A two-dimensional structure of NiO2 (space group R-3m, rhombohedral) (2 layers) was studied in HSE12, where its valence band maximum below the vacuum level equals 10.08 eV.
Within r²SCAN, InSb(100) (space group P4_2/mnm, tetragonal) (11.9 Å film) is found to have a valence band maximum below the vacuum level of 4.86 eV. Experiment gives InSb (F-43m) an ionisation energy of 4.8 eV (sum of gap and electron affinity).
BLaS3(100) (space group P2_1/m, monoclinic) (5.0 Å film) was studied in GGA-PBEsol, where its valence band maximum below the vacuum level equals 5.53 eV.
Within r²SCAN, a two-dimensional structure of Ga3InSe4 (remark: doubtful) is found to have a valence band maximum below the vacuum level of 6.13 eV.
Within MGGAC, a two-dimensional structure of At (space group Cmce, orthorhombic) (4 layers) is found to have a valence band maximum below the vacuum level of 6.07 eV.
Al3As5B2(100) (space group Imm2, orthorhombic) (7.4 Å film) was studied in HISS, where its valence band maximum below the vacuum level equals 5.90 eV.
Within HISS+SOC, tetragonal zircon BiO4V(100) (7.3 Å film) is found to have a valence band maximum below the vacuum level of 8.70 eV.
Within rev-vdW-DF2, O3Pb2(001) (space group Pnma, orthorhombic) (11.7 Å film) (remark: doubtful: the cells may differ in a second way, such as a distortion that only some of them made, so their differences needn't come from the stated change) is found to have a valence band maximum below the vacuum level of 5.29 eV.
Within TASK, a two-dimensional structure of ClSbSe (space group R-3m, rhombohedral) (2 layers) is found to have a valence band maximum below the vacuum level of 6.00 eV.
AgMnO2(100) (space group C2/m, monoclinic) (10.7 Å film) was studied in vdW-DF-C09 (remark: not the ground state), where its valence band maximum below the vacuum level equals 4.62 eV.
Within DFT-LDA, AlN(110) (space group P4_2/mnm, tetragonal) (9.4 Å film) is found to have a valence band maximum below the vacuum level of 5.82 eV. As measured, AlN (P63mc) has an ionisation energy of 9.5 eV (air-exposed epitaxial film, unchanged after sputter and anneal, synchrotron ARUPS).
Within r²SCAN, a slab model of the (100) surface of Al2BaS4 (about 8 Å thick (on the ordered crystal's own axes), with Se for the outermost S) is found to have a valence band maximum below the vacuum level of 6.42 eV.
CaO4W(100) (space group I4_1/amd, tetragonal) (11.0 Å film) was studied in r²SCAN, where its valence band maximum below the vacuum level equals 7.88 eV.
Within r²SCAN, the (010) surface of CsRbPb2Bi2 (space group Imm2) (7.0 Å film) is found to have a valence band maximum below the vacuum level of 3.58 eV.
Within r²SCAN, Pb4SSe3(010) (space group C2/m, monoclinic) (6.4 Å film) is found to have a valence band maximum below the vacuum level of 4.50 eV.
Within vdW-DF-C09, a two-dimensional structure of SeTe2 (space group R3m, rhombohedral) (1 layer) (remark: doubtful) is found to have a valence band maximum below the vacuum level of 5.89 eV.
Within HLE17, As2Ga2InSb(100) (space group Imm2, orthorhombic) (4.2 Å film) is found to have a valence band maximum below the vacuum level of 6.21 eV.
Ag2CdS3SiTe(010) (space group Cm, monoclinic) (7.9 Å film) was studied in HSE, where its valence band maximum below the vacuum level equals 6.40 eV.
Within r²SCAN, BaF6Si(11-20) (space group R-3m, rhombohedral) (14.4 Å film) is found to have a valence band maximum below the vacuum level of 9.17 eV.
HfLa2MgO6(11-20) (space group R-3, rhombohedral) (8.6 Å film) was studied in BEEF-vdW, where its valence band maximum below the vacuum level equals 6.03 eV.
Within HSEsol, a sheet of CdMn2Br6 is found to have a valence band maximum below the vacuum level of 7.28 eV.
Sb substituting for P (site 2 of 5) in a sheet of AsP5 (1 in 25) was studied in GGA-PBEsol (remark: doubtful), where its valence band maximum below the vacuum level equals 4.79 eV.
CaO3Zr(010) (space group Cmcm, orthorhombic) (5.2 Å film) was studied in HSE, where its valence band maximum below the vacuum level equals 4.00 eV.
Within GGA-PBEsol, the (100) surface of MgAg2GeO4 (space group I-4) (7.5 Å film) is found to have a valence band maximum below the vacuum level of 6.12 eV.
CsKO(001) (space group C2/m, monoclinic) (6.8 Å film) was studied in DFT-LDA, where its valence band maximum below the vacuum level equals 2.02 eV.
Within PBEsol+SOC, CuMoO4-III(010) (4.8 Å film) (remark: not the ground state) is found to have a valence band maximum below the vacuum level of 6.90 eV.
Within rVV10, a sheet of MoTlOI4 (space group C2) (2 layers) (remark: not the ground state) is found to have a valence band maximum below the vacuum level of 5.52 eV.
CaGa2N4Si(100) (space group I-42m, tetragonal) (12.3 Å film) was studied in TASK, where its valence band maximum below the vacuum level equals 5.32 eV.
Within HSE, AlGa4PSb4(100) (space group Imm2, orthorhombic) (8.5 Å film) is found to have a valence band maximum below the vacuum level of 4.95 eV.
HgSTe3Zn3(010) (space group Amm2, orthorhombic) (21.2 Å film) was studied in r²SCAN, where its valence band maximum below the vacuum level equals 5.43 eV.
Within GGA-PBEsol, AtTl(001) (space group Fm-3m, cubic) (7.0 Å film) (remark: doubtful: the k-points may have missed a band edge, or a crossing of bands) is found to have a valence band maximum below the vacuum level of 5.01 eV.
zircon-type O4ScV(110) (space group I4_1/amd, tetragonal) (12.0 Å film) was studied in GGA-PBEsol, where its valence band maximum below the vacuum level equals 7.77 eV.